Calculated properties

compound  space group  case  functional  remark  result
MoOs3  Pmmn  -  r²SCAN  -  distance from Mo to its farthest first-shell neighbor 2.772 Å
Co7Cu  Fm-3m  lattice parameters set to Pd7Cu values  r²SCAN  -  net magnetization 1.75 μ_B/atom
AsHgSr  P-6m2  -  r²SCAN  doubtful: the cell is unstable against strain in DFT  elastic modulus C11 33.23 GPa; elastic modulus C12 91.96 GPa; elastic modulus C13 19.04 GPa; elastic modulus C33 66.44 GPa; elastic modulus C44 20.96 GPa
ordered Li4Sn0.5Ge0.5O4  Amm2  -  DD-RSH-CAM  -  computed lowest direct bandgap 7.227 eV
LuSe2  Pmmn  uniaxial [100] strain of +3%  BEEF-vdW  doubtful: so small a gap may close between the k-points  computed band gap Eg 0.02 eV
La3Mn2N3P2  I4/mmm  -  HSE06  -  computed band gap Eg 0.00 eV
Cr3Ta2W6  C2/m  -  PBEsol  without LO-TO splitting  highest phonon wavenumber at q = 0 (without LO–TO splitting) 256 cm⁻¹
Nb5Pb  Cmmm  shear strain of +2.4% between the [001] and [100] directions  OFR2  -  computed band gap Eg 0.00 eV
Cd5Se4Te2Zn  P3m1  -  PBEsol  -  ΔHf -0.48 eV/atom
InSb  Cmcm  +2% biaxial strain in the (100) plane  PBEsol  doubtful  E_strained − E_unstrained 7.375 meV per atom
CaMn2O8  P-3m1  -  PET-OMat-S+D3(BJ) (machine-learned potential)  -  elastic modulus C11 68.57 GPa; elastic modulus C12 24.67 GPa; elastic modulus C13 19.47 GPa; elastic modulus C33 20.80 GPa; elastic modulus C44 13.42 GPa
Cu3InS4Sr  Ama2  -  TASK  -  electron effective mass 0.32 m_e
PbMoF6  R-3  -  CHGNet 0.3.0 (machine-learned potential)  -  volume per atom 17.8 Å^3/atom
Al3Sc2In2N7  I4/mmm  -  HSE06  -  computed lowest direct bandgap 1.894 eV
O3Sn2Te2Zn3  P1  -  HSE06  -  computed lowest direct bandgap 1.407 eV
F2O6P2Pb  P-3  -  PBEsol+D3  doubtful: it includes the strain energy of another functional's geometry  ΔHf -2.00 eV/atom